Calculated properties

| compound | space group | method | wavelength of the dip in reflectivity [nm] | reflectance at the dip [%] |
|---|---|---|---|---|
| LaIr4Ga | P6/mmm | r2SCAN | 520 | 50 |
| VIrAl2 | P4/mmm | r2SCAN | 480 | 47 |
| TaMnFeAl | F-43m | r2SCAN | 520 | 45 |
| Ta4GeC2Sb | P-6m2 | r2SCAN | 490 | 46 |
| Y2GeP | Cmcm | r2SCAN | 580 | 33 |
| Sc5CS4 | I4/m | r2SCAN | 550 | 13 |
| YCoRuB2 | I-4m2 | r2SCAN | 400 | 35 |
| Hf3Ti | P6_3/mmc | r2SCAN | 700 | 54 |
| Mg14HfZn | P-6m2 | r2SCAN | 500 | 77 |
| ScAgGe | P-6m2 | r2SCAN | 660 | 47 |
| TiFeIrSn | F-43m | r2SCAN | 490 | 45 |
| Y6Al2CO | Fm-3m | r2SCAN | 520 | 49 |
| TaNbGaB | P-3m1 | r2SCAN | 480 | 44 |
| SrCa2Pt2 | Cmc2_1 | r2SCAN | 440 | 33 |
| ScTe | P-6m2 | r2SCAN+rVV10 | 670 | 32 |
| Mg5Pd4In4 | I4/m | r2SCAN | 560 | 62 |
| WNi2Rh2 | C2/m | r2SCAN | 500 | 62 |
| PdAuO2 | C2/m | r2SCAN | 460 | 28 |
| ZrTi4 | I4/m | r2SCAN | 420 | 51 |
| Ba6Au5Sb | Immm | r2SCAN | 410 | 20 |
| Y6P3SeS2 | C2/m | r2SCAN | 630 | 4 |
| SrY2Ga6 | P6/mmm | r2SCAN | 450 | 38 |
| HfTiRh2 | P4/mmm | r2SCAN | 440 | 44 |
| SrIrP | P2_13 | r2SCAN | 650 | 40 |